| formula | space group | system | functional | remark | energy relative to the P6/mmm order with 67% unlike pairs [meV/atom] |
|---|---|---|---|---|---|
| Lu₂MgB₆ | P6₃/mmc, hexagonal | - | rev-vdW-DF2 | doubtful: it includes the strain energy of another functional's geometry | 21.00 |
| Sn₂AuNi₃ | P6/mmm, hexagonal | P6/mmm ordered phase, 33% dissimilar pairs | vdW-DF-cx | doubtful: it includes the strain energy of another functional's geometry | -37.76 |